First-principles data

formula; case; functional; remark; Arrhenius parameter E_a for the rate constant from the adsorbed state at 250 °C [eV]; log10 k_fwd (k_fwd in s⁻¹, adsorbed reactant) at 250 °C; log10 k_r (reverse reaction, k_r in s⁻¹) at 250 °C; log10 of the reactive uptake coefficient at 250 °C
a-SiO2 (4.1 OH/nm²); "reaction [C2H3O2]* + Zr(NMe2)4 → NMe2* + [C2H3O2]Zr(NMe2)3 (Zr(NMe2)4 = tetrakis(dimethylamido)zirconium) at a full inhibitor layer of acetic acid (bound by AcOH + OH* → C2H3O2* + H2O; 3.4 per nm²), 1.45 nm² cell, gas at 10 Pa"; transition-state theory on rev-vdW-DF2//r2SCAN+rVV10; "not checked against measurements; from a constrained structure, not a true saddle; one patch of a glass that a learned potential made; the slab has a lower form; with estimated vibrations"; 0.37; 9.6; 4.8; -5.4